First-principles data

## monoclinic F1 O1 Rh1 (P21/c, monoclinic)
TASK results
computed TASK band gap indirectness (E_dir − E_g): 0.18 eV

## Na3GaF6 (R3)
TASK results
computed TASK band gap indirectness (E_dir − E_g): 0.03 eV

## strontiofluorite (strontium fluoride)
TASK results
computed TASK band gap indirectness (E_dir − E_g): 0.09 eV

## rhombohedral Al3 As1 Li2 O8 (R-3m, rhombohedral)
TASK results
computed TASK band gap indirectness (E_dir − E_g): 0.00 eV